First-principles data

| Crystal | System | Functional | Remark | Number of broken back bonds in the cell |
|---|---|---|---|---|
| initially bare GaN(10-10), after replacing 2 N by 3 O at 6.1 places per nm² | surface area of 0.99 nm² per cell | r2SCAN+rVV10 | - | 0 |
| diamond(111), with one H on each top C atom, after adsorbing 6.8 HF per nm² | surface area of 0.88 nm² per cell | r2SCAN+rVV10 | a rebuilt layer, which a real surface needn't reach | 1 |
| TiN(100) + 8.4 I/nm² (adsorbed on the bare surface) | surface area of 0.71 nm² per cell | r2SCAN+rVV10 | - | 0 |
| Ge(110) bearing one H per top Ge atom, following adsorption of 8.8 H per nm² | surface area of 1.36 nm² per cell | r2SCAN+rVV10 | a rebuilt layer, which a real surface needn't reach | 10 |